Relaxed structures from a DFT study of the reaction CH2CH(CH3)2* → H* + CH2C(CH3)2(g) (β-hydride elimination; the group's β H atom goes to a surface Ge atom that is two bonds from its site) at the two atoms of one dimer (Ge-CH2CH(CH3)2 and Ge-H) on otherwise clean Ge(001)-2×1

They can include metastable forms and reference structures, such as a clean host or a free molecule. Learned potentials proposed many of the starting structures, and made any amorphous part.

A slab (Ge112H34), relaxed in r2SCAN+rVV10 with the first 64 atoms held:
146
Lattice="16.001 0 0 0 16.001 0 0 0 27.5" pbc="T T F"
H 2 0.829 6
H 6 0.829 6
H 10.001 0.829 6
H 14.001 0.829 6
H 2 3.171 6
H 6 3.171 6
H 10.001 3.171 6
H 14.001 3.171 6
H 2 4.829 6
H 6 4.829 6
H 10.001 4.829 6
H 14.001 4.829 6
H 2 7.171 6
H 6 7.171 6
H 10.001 7.171 6
H 14.001 7.171 6
H 2 8.83 6
H 6 8.83 6
H 10.001 8.83 6
H 14.001 8.83 6
H 2 11.172 6
H 6 11.172 6
H 10.001 11.172 6
H 14.001 11.172 6
H 2 12.83 6
H 6 12.83 6
H 10.001 12.83 6
H 14.001 12.83 6
H 2 15.172 6
H 6 15.172 6
H 10.001 15.172 6
H 14.001 15.172 6
Ge 2 2 7
Ge 6 2 7
Ge 10.001 2 7
Ge 14.001 2 7
Ge 2 6 7
Ge 6 6 7
Ge 10.001 6 7
Ge 14.001 6 7
Ge 2 10.001 7
Ge 6 10.001 7
Ge 10.001 10.001 7
Ge 14.001 10.001 7
Ge 2 14.001 7
Ge 6 14.001 7
Ge 10.001 14.001 7
Ge 14.001 14.001 7
Ge 0 2 8.414
Ge 4 2 8.414
Ge 8.001 2 8.414
Ge 12.001 2 8.414
Ge 0 6 8.414
Ge 4 6 8.414
Ge 8.001 6 8.414
Ge 12.001 6 8.414
Ge 0 10.001 8.414
Ge 4 10.001 8.414
Ge 8.001 10.001 8.414
Ge 12.001 10.001 8.414
Ge 0 14.001 8.414
Ge 4 14.001 8.414
Ge 8.001 14.001 8.414
Ge 12.001 14.001 8.414
Ge 4.019 0 9.826
Ge 7.943 0 9.826
Ge 15.943 -0.001 9.821
Ge 4.061 3.999 9.823
Ge 7.982 3.999 9.822
Ge 12.048 4.001 9.825
Ge 15.985 4 9.825
Ge 4.016 8 9.825
Ge 7.954 7.999 9.825
Ge 12.02 8.001 9.822
Ge 15.94 8.002 9.823
Ge 4.059 12.002 9.82
Ge 7.987 12.004 9.822
Ge 12.058 12.001 9.826
Ge 15.983 12.001 9.826
Ge 12.014 15.998 9.823
Ge 1.971 0 11.143
Ge 9.977 0.001 11.149
Ge 2.03 4 11.144
Ge 1.97 8.001 11.144
Ge 2.03 12.002 11.143
Ge 10.024 12 11.149
Ge 10.015 4.002 11.152
Ge 9.986 7.999 11.152
Ge 5.976 0.005 11.334
Ge 6.026 3.991 11.329
Ge 14.021 4.003 11.321
Ge 5.981 7.997 11.321
Ge 13.975 8.01 11.329
Ge 6.027 12.009 11.32
Ge 14.026 11.996 11.333
Ge 13.974 15.993 11.32
Ge 2 1.999 12.533
Ge 9.954 2 12.523
Ge 2 6.001 12.535
Ge 10.001 6 12.527
Ge 2 10.002 12.533
Ge 10.047 10.001 12.523
Ge 2 14.001 12.533
Ge 10.001 14.001 12.543
Ge 6.013 1.997 12.805
Ge 14.017 1.997 12.769
Ge 5.993 6.001 12.78
Ge 14.008 6 12.78
Ge 5.984 10.004 12.769
Ge 13.988 10.004 12.805
Ge 5.999 14.002 12.79
Ge 14.003 14 12.79
Ge 0.088 1.867 14.129
Ge 8.111 1.899 14.127
Ge 11.913 2.033 14.071
Ge 3.915 2.131 14.125
Ge 3.914 5.869 14.127
Ge 8.096 6.003 14.079
Ge 11.905 5.997 14.079
Ge 0.086 6.131 14.127
Ge 0.085 9.869 14.125
Ge 8.088 9.968 14.071
Ge 3.912 10.133 14.129
Ge 11.891 10.102 14.127
Ge 3.913 13.874 14.128
Ge 11.921 13.854 14.139
Ge 0.088 14.127 14.128
Ge 8.081 14.147 14.139
Ge 3.014 0.003 14.915
Ge 0.983 4 14.913
Ge 3.017 8 14.912
Ge 0.987 11.997 14.914
Ge 9.035 12.047 14.926
Ge 10.967 15.954 14.926
Ge 8.697 3.97 15.308
Ge 11.305 8.031 15.308
Ge 11.214 4.008 15.361
Ge 8.787 7.993 15.36
Ge 8.585 0.022 15.741
Ge 3.374 3.998 15.74
Ge 0.626 8.002 15.74
Ge 3.378 12.004 15.743
Ge 11.416 11.979 15.741
Ge 0.622 15.997 15.744
H 8.185 4.004 16.759
H 11.816 7.997 16.759
